Computed values

| crystal | symmetry | functional | strong-absorption onset (α = 10 μm⁻¹) [eV] | R(589 nm) [%] | index of refraction at 589 nm | imaginary part of the refractive index at 589 nm | index of refraction at 193 nm | imaginary part of the refractive index at 193 nm |
|---|---|---|---|---|---|---|---|---|
| MgTe | P42/mnm | RS-DDH | 4.352 | 15.26 | 2.282 | 0.000 | 2.245 | 2.146 |